Computed values

At the r²SCAN+rVV10 level, TiB2 (10-11) [P6/mmm] grown on Ba2ZnO3 (001) [C2/c] shows a minimum atom–atom distance between film and substrate of 1.46 Å and an interface dipole of 2.48 eV.
According to r²SCAN, Cd on InAs(001) has an interfacial energy γ of 0.403 J/m2.